First-principles data

BaBeS$_{2}$ in I$\bar{4}$2d, tetragonal by time-dependent LDA → main EELS peak energy (TDDFT) 23.5 eV
MnOs in Pm$\bar{3}$m, cubic by time-dependent r2SCAN → main EELS peak energy (TDDFT) 28.5 eV
Cs$_{2}$LiCrCl$_{6}$ in Fm$\bar{3}$m, cubic by time-dependent LDA → main EELS peak energy (TDDFT) 22.8 eV
ScIr$_{3}$B in Pm$\bar{3}$m, cubic by time-dependent r2SCAN → main EELS peak energy (TDDFT) 27.0 eV
RuRh$_{2}$Be in P4/mmm, tetragonal by time-dependent r2SCAN → main EELS peak energy (TDDFT) 29.8 eV
VRh$_{3}$ in Pm$\bar{3}$m, cubic by time-dependent LDA → main EELS peak energy (TDDFT) 29.9 eV
Nb$_{2}$CN in R$\bar{3}$m, rhombohedral by time-dependent LDA → main EELS peak energy (TDDFT) 24.6 eV
MoTc$_{3}$Al$_{2}$B$_{4}$ in Amm2, orthorhombic by time-dependent LDA → main EELS peak energy (TDDFT) 24.5 eV